Relaxed structures from a DFT study of SiMe3Cl adsorbed on hydroxylated monoclinic ZrO2(-111), with 2.3 terminal OH, 2.3 bridging OH and 2.3 H2O per nm²

They can include metastable forms and reference structures, such as a clean host or a free molecule. Learned potentials proposed many of the starting structures, and made any amorphous part.

A slab (C3ClH33O84SiZr36), relaxed in r2SCAN+rVV10 with the first 54 atoms held:
158
Lattice="11.9703 0 0 -4.9808 11.1149 0 0 0 32" pbc="T T F"
H 5.86 0.413 5.001
H 0.212 4.119 5
H 6.529 7.819 5
H 2.756 1.686 5.136
H 9.077 5.382 5.142
H 3.428 9.094 5.138
O 3.111 2.58 5.241
H 2.304 3.185 5.204
O -2.541 6.278 5.242
H 8.622 6.88 5.203
O 3.781 9.988 5.242
H 2.974 10.592 5.203
O 6.649 0.411 5.551
O 0.999 4.117 5.552
O 7.317 7.815 5.551
H 7.423 2.475 5.791
H 1.771 6.178 5.792
H -3.879 9.885 5.791
O 7.936 3.178 6.227
O 2.284 6.881 6.227
O -3.366 10.587 6.227
O 10.723 0.509 6.805
O 5.073 4.215 6.805
O -0.578 7.92 6.805
O 4.259 0.51 6.94
O -1.391 4.214 6.941
O 4.928 7.92 6.941
Zr 9.599 2.321 7.351
Zr 3.822 2.596 7.441
Zr 3.949 6.026 7.35
Zr -1.828 6.301 7.441
Zr -1.702 9.731 7.35
Zr 4.492 10.006 7.441
O 8.315 0.715 7.514
O 2.665 4.42 7.515
O -2.986 8.125 7.513
Zr 6.312 0.16 7.612
O 1.773 2 7.566
Zr 0.662 3.865 7.612
O 8.094 5.705 7.568
Zr 6.982 7.569 7.612
O 2.442 9.41 7.565
Zr 0.514 0.441 7.912
Zr 6.833 4.146 7.912
Zr 1.183 7.851 7.912
O 5.869 2.146 8.228
O 0.219 5.851 8.228
O 6.539 9.556 8.228
O -0.573 2.288 8.497
O 5.747 5.994 8.497
O 0.096 9.698 8.497
O 8.567 3.174 8.825
O 2.917 6.88 8.825
O -2.733 10.584 8.825
O 3.771 2.894 9.493
O -1.878 6.6 9.493
O 4.441 10.302 9.492
O 6.674 0.196 9.877
O 1.024 3.904 9.88
O 7.344 7.609 9.88
O 0.22 0.333 10.047
O 6.54 4.042 10.05
O 0.891 7.743 10.048
Zr 5.516 2.043 10.399
Zr -0.132 5.748 10.4
Zr 6.188 9.45 10.397
O 4.249 0.456 10.657
Zr -0.257 2.344 10.658
O -1.401 4.163 10.657
Zr 6.061 6.054 10.676
O 4.918 7.867 10.655
Zr 0.413 9.753 10.658
O 9.736 1.734 10.837
Zr 8.587 3.558 10.843
O 4.086 5.439 10.845
Zr 2.942 7.26 10.848
O -1.565 9.144 10.838
Zr -2.713 10.964 10.844
Zr 8.47 0.15 11.071
Zr 2.82 3.853 11.076
Zr -2.83 7.56 11.076
O 1.788 1.855 11.444
O 8.106 5.567 11.446
O 2.46 9.266 11.447
O 7.309 1.999 11.606
O 1.663 5.705 11.614
O -3.993 9.406 11.614
O 4.565 2.997 11.983
O -1.08 6.707 11.984
O 5.24 10.408 11.983
O -0.249 2.695 12.687
O 6.063 6.416 12.711
O 0.421 10.104 12.688
O 8.916 3.605 12.997
O 3.275 7.32 13.021
O -2.388 11.014 13
O 8.116 0.05 13.225
O 2.457 3.739 13.232
O -3.178 7.456 13.236
Zr 1.504 1.749 13.584
Zr 7.822 5.455 13.582
Zr 2.174 9.162 13.584
O 0.247 0.186 13.92
Zr 7.67 2.023 13.86
O 6.569 3.884 13.926
O 0.018 5.17 13.95
Zr 2.028 5.724 13.863
O 0.921 7.597 13.938
Zr -3.627 9.43 13.868
O 5.666 1.461 13.956
Zr 4.514 3.299 14.028
Zr -1.132 7.002 14.028
O 6.337 8.877 13.994
Zr 5.187 10.718 14.017
Zr -1.27 3.581 14.157
Zr 5.047 7.289 14.223
Zr -0.604 10.988 14.157
O 4.074 5.353 14.52
O 9.719 1.677 14.554
O -1.58 9.085 14.556
O 3.26 1.682 14.692
O -2.381 5.39 14.688
O 3.931 9.133 14.686
O 0.399 2.72 15.274
O 6.775 6.399 15.251
O 1.069 10.141 15.274
H 0.917 3.427 15.701
H 7.268 7.077 15.741
H 1.581 10.864 15.682
O 7.325 1.732 15.925
O 1.67 5.452 15.921
O -3.956 9.23 15.946
O 5.216 3.294 16.244
O -0.416 7.012 16.242
O 5.926 10.768 16.239
H 11.255 0.556 16.285
H 6.024 2.697 16.275
H 0.391 6.401 16.258
H -0.052 7.906 16.307
H 6.747 10.172 16.252
H 5.557 4.191 16.37
H 8.126 1.734 16.459
H 2.456 5.513 16.475
H -3.153 9.242 16.474
H 3.647 10.282 17.137
Cl 4.425 7.002 17.2
H 2.131 9.464 17.529
C 3.074 9.823 17.944
H 6.301 9.409 18.515
Si 4.046 8.451 18.706
H 2.851 10.586 18.695
C 5.714 8.974 19.324
H 2.134 7.149 19.571
H 6.265 8.128 19.738
C 3.073 7.518 19.986
H 5.606 9.727 20.109
H 3.634 6.664 20.37
H 2.834 8.173 20.828

A slab (C3ClH33O84SiZr36), relaxed in r2SCAN+rVV10 with the first 54 atoms held:
158
Lattice="11.9703 0 0 -4.9808 11.1149 0 0 0 32" pbc="T T F"
H 5.86 0.413 5.001
H 0.212 4.119 5
H 6.529 7.819 5
H 2.756 1.686 5.136
H 9.077 5.382 5.142
H 3.428 9.094 5.138
O 3.111 2.58 5.241
H 2.304 3.185 5.204
O -2.541 6.278 5.242
H 8.622 6.88 5.203
O 3.781 9.988 5.242
H 2.974 10.592 5.203
O 6.649 0.411 5.551
O 0.999 4.117 5.552
O 7.317 7.815 5.551
H 7.423 2.475 5.791
H 1.771 6.178 5.792
H -3.879 9.885 5.791
O 7.936 3.178 6.227
O 2.284 6.881 6.227
O -3.366 10.587 6.227
O 10.723 0.509 6.805
O 5.073 4.215 6.805
O -0.578 7.92 6.805
O 4.259 0.51 6.94
O -1.391 4.214 6.941
O 4.928 7.92 6.941
Zr 9.599 2.321 7.351
Zr 3.822 2.596 7.441
Zr 3.949 6.026 7.35
Zr -1.828 6.301 7.441
Zr -1.702 9.731 7.35
Zr 4.492 10.006 7.441
O 8.315 0.715 7.514
O 2.665 4.42 7.515
O -2.986 8.125 7.513
Zr 6.312 0.16 7.612
O 1.773 2 7.566
Zr 0.662 3.865 7.612
O 8.094 5.705 7.568
Zr 6.982 7.569 7.612
O 2.442 9.41 7.565
Zr 0.514 0.441 7.912
Zr 6.833 4.146 7.912
Zr 1.183 7.851 7.912
O 5.869 2.146 8.228
O 0.219 5.851 8.228
O 6.539 9.556 8.228
O -0.573 2.288 8.497
O 5.747 5.994 8.497
O 0.096 9.698 8.497
O 8.567 3.174 8.825
O 2.917 6.88 8.825
O -2.733 10.584 8.825
O 3.771 2.895 9.493
O -1.877 6.6 9.493
O 4.442 10.303 9.492
O 6.675 0.196 9.877
O 1.024 3.905 9.88
O 7.344 7.609 9.88
O 0.221 0.333 10.047
O 6.54 4.042 10.05
O 0.892 7.744 10.048
Zr 5.516 2.043 10.399
Zr -0.132 5.748 10.4
Zr 6.189 9.45 10.397
O 4.25 0.456 10.657
Zr -0.256 2.344 10.658
O -1.401 4.163 10.655
Zr 6.061 6.054 10.676
O 4.918 7.867 10.654
Zr 0.414 9.753 10.659
O 9.737 1.734 10.838
Zr 8.587 3.558 10.843
O 4.087 5.44 10.846
Zr 2.943 7.261 10.849
O -1.564 9.145 10.838
Zr -2.712 10.964 10.844
Zr 8.47 0.15 11.071
Zr 2.82 3.853 11.076
Zr -2.83 7.56 11.076
O 1.79 1.856 11.443
O 8.106 5.568 11.445
O 2.46 9.266 11.447
O 7.309 1.999 11.606
O 1.664 5.706 11.614
O -3.992 9.406 11.614
O 4.565 2.997 11.983
O -1.08 6.708 11.984
O 5.239 10.405 11.982
O -0.248 2.698 12.685
O 6.064 6.419 12.711
O 0.422 10.104 12.689
O 8.916 3.607 12.996
O 3.276 7.322 13.022
O -2.385 11.014 13
O 8.116 0.05 13.225
O 2.458 3.739 13.232
O -3.178 7.457 13.237
Zr 1.506 1.75 13.582
Zr 7.822 5.455 13.582
Zr 2.176 9.163 13.586
O 0.248 0.188 13.908
Zr 7.67 2.024 13.859
O 6.569 3.885 13.924
O 0.018 5.171 13.947
Zr 2.029 5.724 13.863
O 0.923 7.597 13.94
Zr -3.625 9.432 13.867
O 5.667 1.462 13.957
Zr 4.515 3.299 14.028
Zr -1.131 7.002 14.028
O 6.339 8.878 14
Zr 5.189 10.72 14.016
Zr -1.27 3.582 14.155
Zr 5.048 7.29 14.225
Zr -0.602 10.988 14.159
O 4.074 5.354 14.52
O 9.719 1.679 14.55
O -1.578 9.085 14.556
O 3.261 1.682 14.692
O -2.381 5.391 14.688
O 3.933 9.134 14.688
O 0.397 2.718 15.273
O 6.774 6.398 15.253
O 1.073 10.141 15.277
H 0.915 3.425 15.7
H 7.269 7.071 15.746
H 1.585 10.863 15.686
O 7.328 1.736 15.925
O 1.664 5.439 15.918
O -3.948 9.257 15.948
O 5.218 3.297 16.244
O -0.415 7.007 16.242
H 6.761 10.208 16.245
O 5.937 10.796 16.231
H 11.258 0.588 16.266
H 6.027 2.7 16.274
H 0.388 6.391 16.257
H -0.045 7.899 16.31
H 5.558 4.194 16.368
H 8.128 1.739 16.459
H 2.447 5.5 16.477
H -3.141 9.271 16.471
H 3.689 10.288 17.134
Cl 4.393 6.989 17.195
H 2.185 9.497 17.62
C 3.155 9.847 17.976
H 6.433 9.306 18.362
Si 4.144 8.465 18.702
H 2.985 10.622 18.729
C 5.86 8.942 19.215
H 6.388 8.09 19.647
H 2.253 7.235 19.711
H 5.826 9.737 19.965
C 3.23 7.578 20.055
H 3.789 6.712 20.413
H 3.07 8.251 20.902

A slab (C3ClH33O84SiZr36), relaxed in r2SCAN+rVV10 with the first 54 atoms held:
158
Lattice="11.9703 0 0 -4.9808 11.1149 0 0 0 32" pbc="T T F"
H 5.86 0.413 5.001
H 0.212 4.119 5
H 6.529 7.819 5
H 2.756 1.686 5.136
H 9.077 5.382 5.142
H 3.428 9.094 5.138
O 3.111 2.58 5.241
H 2.304 3.185 5.204
O -2.541 6.278 5.242
H 8.622 6.88 5.203
O 3.781 9.988 5.242
H 2.974 10.592 5.203
O 6.649 0.411 5.551
O 0.999 4.117 5.552
O 7.317 7.815 5.551
H 7.423 2.475 5.791
H 1.771 6.178 5.792
H -3.879 9.885 5.791
O 7.936 3.178 6.227
O 2.284 6.881 6.227
O -3.366 10.587 6.227
O 10.723 0.509 6.805
O 5.073 4.215 6.805
O -0.578 7.92 6.805
O 4.259 0.51 6.94
O -1.391 4.214 6.941
O 4.928 7.92 6.941
Zr 9.599 2.321 7.351
Zr 3.822 2.596 7.441
Zr 3.949 6.026 7.35
Zr -1.828 6.301 7.441
Zr -1.702 9.731 7.35
Zr 4.492 10.006 7.441
O 8.315 0.715 7.514
O 2.665 4.42 7.515
O -2.986 8.125 7.513
Zr 6.312 0.16 7.612
O 1.773 2 7.566
Zr 0.662 3.865 7.612
O 8.094 5.705 7.568
Zr 6.982 7.569 7.612
O 2.442 9.41 7.565
Zr 0.514 0.441 7.912
Zr 6.833 4.146 7.912
Zr 1.183 7.851 7.912
O 5.869 2.146 8.228
O 0.219 5.851 8.228
O 6.539 9.556 8.228
O -0.573 2.288 8.497
O 5.747 5.994 8.497
O 0.096 9.698 8.497
O 8.567 3.174 8.825
O 2.917 6.88 8.825
O -2.733 10.584 8.825
O 3.772 2.892 9.492
O -1.879 6.6 9.492
O 4.442 10.304 9.494
O 6.674 0.199 9.88
O 1.024 3.901 9.877
O 7.344 7.609 9.88
O 0.222 0.334 10.048
O 6.54 4.038 10.047
O 0.89 7.746 10.05
Zr 5.519 2.04 10.397
Zr -0.134 5.748 10.399
Zr 6.188 9.453 10.4
O 4.249 0.457 10.655
Zr -0.256 2.343 10.658
O -1.401 4.161 10.657
Zr 6.063 6.049 10.658
O 4.919 7.868 10.657
Zr 0.41 9.759 10.676
O 9.736 1.735 10.837
Zr 8.588 3.554 10.844
O 4.086 5.439 10.837
Zr 2.937 7.263 10.843
O -1.564 9.144 10.845
Zr -2.708 10.965 10.849
Zr 8.47 0.15 11.076
Zr 2.819 3.855 11.071
Zr -2.83 7.558 11.076
O 1.79 1.856 11.447
O 8.109 5.56 11.443
O 2.455 9.272 11.446
O 7.308 1.996 11.614
O 1.659 5.704 11.606
O -3.987 9.411 11.614
O 4.57 2.997 11.982
O -1.086 6.702 11.983
O 5.24 10.413 11.983
O -0.249 2.694 12.688
O 6.07 6.399 12.687
O 0.413 10.122 12.711
O 8.914 3.604 12.999
O 3.266 7.311 12.996
O -2.375 11.026 13.021
O 8.123 0.046 13.236
O 2.465 3.755 13.225
O -3.194 7.444 13.232
Zr 1.505 1.752 13.585
Zr 7.824 5.454 13.583
Zr 2.171 9.16 13.582
O 0.252 0.187 13.94
Zr 7.674 2.021 13.867
O 6.567 3.892 13.917
Zr 2.019 5.728 13.859
O 0.918 7.589 13.926
O 6.337 8.875 13.947
Zr -3.623 9.429 13.863
O 5.667 1.467 13.995
Zr 4.518 3.308 14.017
O 0.016 5.166 13.956
Zr -1.136 7.004 14.028
Zr 5.188 10.707 14.027
Zr -1.273 3.578 14.158
Zr 5.049 7.286 14.156
Zr -0.604 10.994 14.224
O -1.576 9.058 14.519
O 9.721 1.675 14.557
O 4.068 5.383 14.553
O 3.262 1.723 14.687
O -2.39 5.387 14.692
O 3.938 9.096 14.687
O 0.401 2.732 15.274
O 6.718 6.425 15.273
O 1.124 10.105 15.252
H 0.912 3.456 15.681
H 7.236 7.132 15.7
H 1.618 10.783 15.74
O 7.345 1.825 15.947
O 1.675 5.437 15.924
O -3.985 9.148 15.919
O 5.26 3.367 16.237
O -0.435 7 16.244
O 5.903 10.712 16.243
H 11.25 0.49 16.311
H 6.08 2.771 16.251
H 5.607 4.27 16.279
H 0.374 6.402 16.275
H 6.708 10.098 16.258
H -0.094 7.896 16.37
H 8.15 1.834 16.474
H 2.474 5.439 16.459
H -3.201 9.21 16.476
H 2.999 2.884 17.142
Cl -1.247 10.701 17.194
H 1.479 2.07 17.529
C 2.424 2.423 17.945
H 5.658 1.959 18.477
Si 3.389 1.042 18.701
H 2.203 3.183 18.701
C 5.071 1.545 19.297
H -3.511 10.888 19.599
H 5.612 0.693 19.714
C 2.422 0.127 19.997
H 4.985 2.309 20.074
H -2.006 10.38 20.374
H 2.209 0.787 20.842

A slab (C3ClH33O84SiZr36), relaxed in r2SCAN+rVV10 with the first 54 atoms held:
158
Lattice="11.9703 0 0 -4.9808 11.1149 0 0 0 32" pbc="T T F"
H 5.86 0.413 5.001
H 0.212 4.119 5
H 6.529 7.819 5
H 2.756 1.686 5.136
H 9.077 5.382 5.142
H 3.428 9.094 5.138
O 3.111 2.58 5.241
H 2.304 3.185 5.204
O -2.541 6.278 5.242
H 8.622 6.88 5.203
O 3.781 9.988 5.242
H 2.974 10.592 5.203
O 6.649 0.411 5.551
O 0.999 4.117 5.552
O 7.317 7.815 5.551
H 7.423 2.475 5.791
H 1.771 6.178 5.792
H -3.879 9.885 5.791
O 7.936 3.178 6.227
O 2.284 6.881 6.227
O -3.366 10.587 6.227
O 10.723 0.509 6.805
O 5.073 4.215 6.805
O -0.578 7.92 6.805
O 4.259 0.51 6.94
O -1.391 4.214 6.941
O 4.928 7.92 6.941
Zr 9.599 2.321 7.351
Zr 3.822 2.596 7.441
Zr 3.949 6.026 7.35
Zr -1.828 6.301 7.441
Zr -1.702 9.731 7.35
Zr 4.492 10.006 7.441
O 8.315 0.715 7.514
O 2.665 4.42 7.515
O -2.986 8.125 7.513
Zr 6.312 0.16 7.612
O 1.773 2 7.566
Zr 0.662 3.865 7.612
O 8.094 5.705 7.568
Zr 6.982 7.569 7.612
O 2.442 9.41 7.565
Zr 0.514 0.441 7.912
Zr 6.833 4.146 7.912
Zr 1.183 7.851 7.912
O 5.869 2.146 8.228
O 0.219 5.851 8.228
O 6.539 9.556 8.228
O -0.573 2.288 8.497
O 5.747 5.994 8.497
O 0.096 9.698 8.497
O 8.567 3.174 8.825
O 2.917 6.88 8.825
O -2.733 10.584 8.825
O 3.769 2.892 9.493
O -1.879 6.598 9.495
O 4.441 10.3 9.493
O 6.673 0.196 9.878
O 1.023 3.904 9.88
O 7.344 7.609 9.88
O 0.221 0.332 10.048
O 6.54 4.041 10.048
O 0.891 7.743 10.048
Zr 5.515 2.042 10.399
Zr -0.134 5.749 10.403
Zr 6.188 9.45 10.4
O 4.249 0.457 10.663
Zr -0.256 2.343 10.66
O -1.401 4.163 10.662
Zr 6.062 6.051 10.667
O 4.919 7.867 10.66
Zr 0.412 9.752 10.658
O 9.736 1.734 10.835
Zr 8.588 3.557 10.843
O 4.086 5.44 10.839
Zr 2.94 7.26 10.848
O -1.567 9.145 10.834
Zr -2.713 10.963 10.846
Zr 8.471 0.149 11.072
Zr 2.819 3.854 11.076
Zr -2.829 7.559 11.08
O 1.788 1.855 11.447
O 8.107 5.565 11.447
O 2.457 9.266 11.448
O 7.309 1.999 11.605
O 1.662 5.704 11.615
O -3.993 9.404 11.617
O 4.568 3.007 11.981
O -1.077 6.715 11.989
O 5.241 10.411 11.986
O -0.254 2.686 12.689
O 6.065 6.406 12.701
O 0.41 10.09 12.689
O 8.913 3.602 12.997
O 3.266 7.314 13.015
O -2.393 11.012 13.003
O 8.113 0.048 13.223
O 2.46 3.74 13.233
O -3.181 7.452 13.242
Zr 1.499 1.747 13.589
Zr 7.824 5.45 13.584
Zr 2.167 9.163 13.587
O 0.247 0.183 13.939
O 5.657 1.464 13.934
Zr 7.667 2.021 13.855
O 6.569 3.884 13.938
O 0.012 5.168 13.939
Zr 2.023 5.721 13.87
Zr -3.63 9.428 13.872
Zr 4.51 3.296 14.026
Zr -1.13 7.003 14.04
O 0.924 7.593 13.97
O 6.333 8.873 13.984
Zr 5.182 10.716 14.025
Zr -1.272 3.578 14.16
Zr 5.048 7.281 14.191
Zr -0.606 10.986 14.16
O 4.071 5.365 14.538
O 9.712 1.674 14.556
O -1.583 9.084 14.566
O 3.261 1.683 14.693
O -2.385 5.385 14.686
O 3.927 9.124 14.678
O 0.4 2.727 15.27
O 6.754 6.403 15.26
O 1.086 10.173 15.263
H 1.585 10.928 15.634
H 0.912 3.444 15.691
H 7.264 7.097 15.711
O 7.301 1.689 15.91
O 1.655 5.388 15.917
O -3.976 9.18 15.943
O 5.225 3.298 16.24
H 11.237 0.522 16.325
H 6.01 2.671 16.274
H 5.613 4.182 16.315
H 0.344 6.311 16.287
O -0.461 6.92 16.254
H 6.729 10.142 16.268
O 5.909 10.736 16.252
H 8.086 1.664 16.466
H 2.397 5.381 16.529
H 3.761 7.303 16.521
H -0.114 7.794 16.476
H -3.181 9.189 16.484
H 5.3 8.121 16.954
C 4.498 7.467 17.313
H 2.321 9.906 17.367
H 4.922 6.506 17.606
H 3.872 10.589 17.869
C 3.017 9.995 18.202
Si 3.602 8.316 18.714
H 2.514 10.515 19.019
Cl 1.917 7.142 19.092
H 5.546 8.932 20.079
C 4.64 8.346 20.252
H 4.938 7.34 20.55
H 4.097 8.8 21.084

A slab (C3ClH33O84SiZr36), relaxed in r2SCAN+rVV10 with the first 54 atoms held:
158
Lattice="11.9703 0 0 -4.9808 11.1149 0 0 0 32" pbc="T T F"
H 5.86 0.413 5.001
H 0.212 4.119 5
H 6.529 7.819 5
H 2.756 1.686 5.136
H 9.077 5.382 5.142
H 3.428 9.094 5.138
O 3.111 2.58 5.241
H 2.304 3.185 5.204
O -2.541 6.278 5.242
H 8.622 6.88 5.203
O 3.781 9.988 5.242
H 2.974 10.592 5.203
O 6.649 0.411 5.551
O 0.999 4.117 5.552
O 7.317 7.815 5.551
H 7.423 2.475 5.791
H 1.771 6.178 5.792
H -3.879 9.885 5.791
O 7.936 3.178 6.227
O 2.284 6.881 6.227
O -3.366 10.587 6.227
O 10.723 0.509 6.805
O 5.073 4.215 6.805
O -0.578 7.92 6.805
O 4.259 0.51 6.94
O -1.391 4.214 6.941
O 4.928 7.92 6.941
Zr 9.599 2.321 7.351
Zr 3.822 2.596 7.441
Zr 3.949 6.026 7.35
Zr -1.828 6.301 7.441
Zr -1.702 9.731 7.35
Zr 4.492 10.006 7.441
O 8.315 0.715 7.514
O 2.665 4.42 7.515
O -2.986 8.125 7.513
Zr 6.312 0.16 7.612
O 1.773 2 7.566
Zr 0.662 3.865 7.612
O 8.094 5.705 7.568
Zr 6.982 7.569 7.612
O 2.442 9.41 7.565
Zr 0.514 0.441 7.912
Zr 6.833 4.146 7.912
Zr 1.183 7.851 7.912
O 5.869 2.146 8.228
O 0.219 5.851 8.228
O 6.539 9.556 8.228
O -0.573 2.288 8.497
O 5.747 5.994 8.497
O 0.096 9.698 8.497
O 8.567 3.174 8.825
O 2.917 6.88 8.825
O -2.733 10.584 8.825
O 3.773 2.898 9.49
O -1.872 6.618 9.488
O 4.453 10.324 9.502
O 6.679 0.204 9.889
O 1.03 3.904 9.867
O 7.35 7.633 9.888
O 6.537 4.04 10.046
O 0.227 0.331 10.055
O 0.883 7.745 10.052
Zr 5.522 2.045 10.393
Zr -0.125 5.743 10.391
Zr 6.172 9.464 10.412
O 4.243 0.46 10.635
O -1.408 4.159 10.595
O 4.911 7.869 10.621
Zr -0.257 2.35 10.651
Zr 6.058 6.062 10.658
Zr 0.414 9.761 10.685
Zr 8.592 3.567 10.837
Zr 2.933 7.262 10.841
Zr -2.699 10.98 10.849
O 9.749 1.737 10.873
O 4.092 5.441 10.85
O -1.569 9.143 10.877
Zr 8.482 0.145 11.099
Zr 2.815 3.86 11.075
Zr -2.827 7.545 11.069
O 1.786 1.863 11.444
O 8.092 5.577 11.42
O 2.468 9.272 11.425
O 7.317 2.002 11.612
O 1.658 5.7 11.598
O -3.995 9.42 11.665
O 4.562 2.995 11.975
O -1.12 6.618 11.988
O 5.244 10.372 12.025
O -0.194 2.822 12.661
O 6.093 6.481 12.689
O 0.421 10.145 12.7
O 8.919 3.672 12.973
O 3.297 7.303 12.987
O -2.383 11.059 13.02
O 8.108 0.033 13.243
O 2.465 3.781 13.235
O -3.18 7.46 13.233
Zr 1.489 1.784 13.59
Zr 7.837 5.468 13.568
Zr 2.182 9.156 13.557
O 0.874 7.608 13.704
Zr 7.678 2.04 13.829
Zr -3.657 9.449 13.795
O 6.575 3.895 13.901
Zr 2.045 5.769 13.867
O 0.253 0.175 13.969
O 5.657 1.47 13.974
Zr 4.526 3.321 14.003
Zr -1.11 7.011 14.02
Zr -1.269 3.607 14.149
O 0.079 5.193 14.13
Zr 5.175 10.733 14.118
Zr 5.049 7.274 14.197
O 6.395 8.884 14.162
Zr -0.6 11.026 14.226
O 9.71 1.73 14.374
O 4.117 5.348 14.532
O -1.615 9.096 14.547
O 3.231 1.766 14.681
O -2.38 5.417 14.694
O 3.952 9.078 14.653
O 1.14 10.053 15.239
O 0.285 2.61 15.265
O 6.731 6.345 15.267
H 7.276 7.013 15.704
H 1.697 10.735 15.654
H -0.065 1.863 15.784
O 7.383 1.708 15.897
O 2.008 6.375 15.858
H -2.574 8.887 15.965
O -3.55 8.9 16.132
H 6.112 2.651 16.236
O 5.261 3.202 16.244
H 0.59 6.856 16.21
O -0.326 7.308 16.168
H -0.091 8.249 16.157
H 8.191 1.598 16.415
H 5.549 4.108 16.423
O 4.161 0.281 16.55
H 3.856 1.205 16.532
H 2.619 5.974 16.479
Cl 10.416 0.024 16.652
H 4.999 0.262 17.028
H 5.622 8.57 17.182
H 6.257 7.008 17.784
Si 8.026 8.742 17.786
H -2.815 6.539 17.884
C 6.286 8.092 17.905
H 0.663 0.033 18.203
C -2.771 7.465 18.464
H -1.733 7.8 18.455
H -2.632 10.685 18.517
C -3.675 10.375 18.623
H 5.886 8.329 18.895
H -3.037 7.226 19.497
H -3.892 10.295 19.692

A slab (C3ClH33O84SiZr36), relaxed in r2SCAN+rVV10 with the first 54 atoms held:
158
Lattice="11.9703 0 0 -4.9808 11.1149 0 0 0 32" pbc="T T F"
H 5.86 0.413 5.001
H 0.212 4.119 5
H 6.529 7.819 5
H 2.756 1.686 5.136
H 9.077 5.382 5.142
H 3.428 9.094 5.138
O 3.111 2.58 5.241
H 2.304 3.185 5.204
O -2.541 6.278 5.242
H 8.622 6.88 5.203
O 3.781 9.988 5.242
H 2.974 10.592 5.203
O 6.649 0.411 5.551
O 0.999 4.117 5.552
O 7.317 7.815 5.551
H 7.423 2.475 5.791
H 1.771 6.178 5.792
H -3.879 9.885 5.791
O 7.936 3.178 6.227
O 2.284 6.881 6.227
O -3.366 10.587 6.227
O 10.723 0.509 6.805
O 5.073 4.215 6.805
O -0.578 7.92 6.805
O 4.259 0.51 6.94
O -1.391 4.214 6.941
O 4.928 7.92 6.941
Zr 9.599 2.321 7.351
Zr 3.822 2.596 7.441
Zr 3.949 6.026 7.35
Zr -1.828 6.301 7.441
Zr -1.702 9.731 7.35
Zr 4.492 10.006 7.441
O 8.315 0.715 7.514
O 2.665 4.42 7.515
O -2.986 8.125 7.513
Zr 6.312 0.16 7.612
O 1.773 2 7.566
Zr 0.662 3.865 7.612
O 8.094 5.705 7.568
Zr 6.982 7.569 7.612
O 2.442 9.41 7.565
Zr 0.514 0.441 7.912
Zr 6.833 4.146 7.912
Zr 1.183 7.851 7.912
O 5.869 2.146 8.228
O 0.219 5.851 8.228
O 6.539 9.556 8.228
O -0.573 2.288 8.497
O 5.747 5.994 8.497
O 0.096 9.698 8.497
O 8.567 3.174 8.825
O 2.917 6.88 8.825
O -2.733 10.584 8.825
O 3.781 2.908 9.489
O -1.871 6.627 9.485
O 4.447 10.306 9.49
O 6.684 0.21 9.877
O 1.028 3.903 9.878
O 7.344 7.622 9.884
O 0.215 0.33 10.046
O 0.888 7.753 10.047
O 6.538 4.041 10.058
Zr 5.52 2.042 10.379
Zr -0.133 5.755 10.391
Zr 6.197 9.449 10.396
O 4.247 0.454 10.6
O -1.406 4.162 10.605
O 4.91 7.863 10.62
Zr -0.261 2.341 10.662
Zr 6.053 6.072 10.711
Zr 0.411 9.767 10.667
Zr 8.595 3.578 10.825
Zr -2.708 10.975 10.845
O 9.734 1.732 10.86
O 4.095 5.431 10.889
Zr 2.945 7.272 10.854
O -1.545 9.153 10.884
Zr 8.479 0.134 11.067
Zr 2.806 3.851 11.065
Zr -2.831 7.57 11.074
O 1.788 1.855 11.425
O 8.116 5.586 11.412
O 2.436 9.275 11.443
O 7.307 2.007 11.624
O 1.666 5.716 11.593
O -3.979 9.419 11.615
O 4.543 2.909 11.991
O -1.103 6.668 11.969
O 5.217 10.339 11.988
O -0.241 2.746 12.675
O 6.112 6.509 12.734
O 0.459 10.254 12.714
O 8.942 3.644 12.957
O 3.293 7.37 13.034
O -2.327 11.053 13.008
O 8.113 0.075 13.206
O 2.429 3.732 13.196
O -3.173 7.482 13.242
Zr 7.841 5.481 13.538
Zr 1.522 1.763 13.569
Zr 2.181 9.184 13.588
O 0.222 0.21 13.693
O 6.547 3.894 13.742
Zr 7.684 2.06 13.758
Zr 2.039 5.739 13.824
O 0.91 7.601 13.821
Zr -3.599 9.484 13.863
Zr 4.533 3.334 13.975
O 0.036 5.159 13.972
Zr -1.117 7.014 14.01
Zr 5.212 10.749 14.02
Zr -1.272 3.613 14.149
O 6.415 8.889 14.209
Zr -0.587 10.998 14.224
O 5.78 1.497 14.269
O 4.075 5.335 14.336
Zr 5.025 7.338 14.325
O 9.667 1.685 14.517
O -1.537 9.065 14.518
O 3.941 9.199 14.64
O 3.299 1.74 14.679
O -2.382 5.404 14.66
O 0.361 2.661 15.274
O 6.73 6.176 15.265
O 1.071 10.008 15.317
H 0.891 3.308 15.765
O -3.579 10.148 15.849
H 5.809 4.822 15.919
O 1.754 5.594 15.895
O 7.782 2.853 15.956
H 7.114 6.613 16.03
H 11.201 0.881 16.166
O 5.4 3.968 16.238
H 0.436 6.339 16.178
O -0.439 6.882 16.175
H 6.939 10.621 16.203
O 6.022 11.046 16.158
H 6.919 3.148 16.322
H 8.435 0.404 16.409
H 2.522 5.893 16.409
H -0.166 7.77 16.434
H -2.961 9.72 16.445
H 8.217 2.274 16.592
H 5.152 1.479 16.899
H 4.737 4.272 16.873
Cl 4.41 7.163 16.852
Si 1.304 10.348 16.92
H 3.964 0.201 17.14
C 3.032 10.957 17.243
C 4.989 0.514 17.381
H 3.706 10.109 17.386
H 1.66 8.019 17.744
C 1.061 8.881 18.05
H 8.057 0.458 18.148
H 0.024 8.571 18.201
H 5 0.67 18.463
H 1.436 9.181 19.034
